DFT results

[r²SCAN+U+rVV10] WOCl3 in P42/mnm: CBM effective mass = 1.50 m_0
[DFT (r2SCAN)] TaMo2 in P4/mmm: shortest Mo–Mo distance = 2.74 Å, nearest-neighbour bond length d(Ta–Mo) = 2.77 Å
[DFT (r2SCAN)] Sc4Si3 in I-43d: absorption cross section per unit volume of a small sphere in water from 400 to 700 nm = 16 μm²/μm³, absorption cross section per unit volume of a small sphere in water from 700 to 1350 nm = 4.9 μm²/μm³
[DFT (r2SCAN)] Sr2Ag3Ge in Pmm2: ωp = 4.14 eV, root mean square (RMS) electron velocity on the Fermi surface = 6.63 ×10⁵ m/s, ρ0 × λ = 20.4 ×10⁻¹⁶ Ω m², smallest principal plasma frequency = 3.73 eV, ħω_p (max) = 4.62 eV, resistivity–mean free path product along the best axis = 16.4 ×10⁻¹⁶ Ω m²